First-principles data

According to r²SCAN+rVV10, a single Li atom on unsupported pristine trigonal-prismatic (1H) monolayer MoS₂ at 6% equibiaxial tensile strain (where the atom settles on the sheet) has a Bader charge of Li of 0.91 e, a d_min(Li–S) of 2.43 Å and a d_min(Li–Mo) of 2.94 Å.

According to DFT-r2SCAN, α-Ga₂O₃ (R-3c) containing 2.6×10²¹ cm⁻³ substitutional Ge on Ga sites (6.25% site fraction) (neutral dopants in a periodic supercell, undoped r2SCAN lattice parameters, without SOC) (remark: not checked against measurements) has an E_F relative to the CB edge (undoped host, equal number of excess electrons, jellium countercharge) of 1.813 eV.

According to optB88-vdW//rev-vdW-DF2, HCHO on CH₂CHCH₂-precovered Mo(110) (2.7 CH₂CHCH₂/nm²) (simulation cell of 1.12 nm² in the surface plane) (remark: the same calculation in rev-vdW-DF2 missed its lab check on clean surfaces) has an adsorption energy E_ads (negative = bound) of -2.19 eV and a change in adsorption energy relative to the clean surface (positive = weaker binding) of 0.14 eV.

At the r²SCAN+rVV10 level, the reaction O-H* + SiCl4 → O-SiCl3* + HCl (first ligand exchange) on hydroxylated wurtzite ZnO (0001) bearing 5.6 bridging OH/nm² (periodic cell with a 1.08 nm² cross section) (remark: this method missed its lab check on barriers; the polar slab has an unscreened field; the products lie above the transition state; the saddle covers only part of the step) shows an intrinsic activation energy (adsorbed state to transition state) of 0.46 eV and an E_TS relative to the separated reactants of -1.39 eV.

At the ωB97X-D3(BJ) level, the gas-phase protolysis SiF3I + HI → SiF2I2 + HF shows a length of the reacting Si–F bond in the first reactant of 1.58 Å, a Mayer bond order of the reacting Si-F bond in the first reactant of 1.19, a Hirshfeld charge of Si in the first reactant of 0.53 e, a second reactant's reacting H–I bond length of 1.61 Å and a MBO(H–I) for the reacting bond in the second reactant of 0.99.

According to DFT (LDA), monoclinic (P21/c) Hf₀.₅Zr₀.₅O₂ where Y occupies 3.12% of the cation sites and F occupies 1.56% of the anion sites (relaxed lattice parameters and positions (zero stress), one Zr₁₆Hf₁₅YO₆₃F SQS, no configurational averaging) (remark: not checked against measurements) has a mean high-frequency relative permittivity of 5.08.

At the HSE06 on r²SCAN geometries level, an O atom (neighbours Zn at 2.03 Å (which has 4 O), Zn at 2.08 Å (4 O), In at 2.09 Å (5 O), In at 2.17 Å (5 O); 3.36 Å from the defect) at an O vacancy (charge +2; the missing O was bonded to 3 In; nearest metals In at 2.0 Å, In at 2.3 Å, Zn at 3.3 Å, In at 3.3 Å and In at 3.6 Å) in amorphous In-Zn oxide (In:Zn = 2:1) (remark: such values missed their lab check; a learned potential made the glass; the structure isn't a minimum in HSE06; includes a lasting rearrangement of the glass) shows an electric quadrupole coupling constant C_Q of the O-17 nucleus of -2.73 MHz and an asymmetry parameter of the nuclear quadrupole interaction of 0.59.

According to DFT-r2SCAN, an O atom (bonded to 2 Ga and 1 Zn; 2.74 Å from the defect) at an O vacancy holding two H (charge 0; as two H on metals; the missing O was bonded to 3 Ga; nearest metals Ga at 1.7 Å, Ga at 1.9 Å, Ga at 2.0 Å, Ga at 3.2 Å and Zn at 3.2 Å) in a-Ga-Zn-O (cation ratio Ga:Zn = 5:1) (remark: not checked against measurements; a learned potential made the glass; includes a lasting rearrangement of the glass; with the core hole its sign may differ) has an initial-state contribution to the O 1s binding energy shift from the average over O atoms in the defect-free film of 0.44 eV and an initial-state ΔBE(O 1s) vs. the same atom without the defect of -0.10 eV.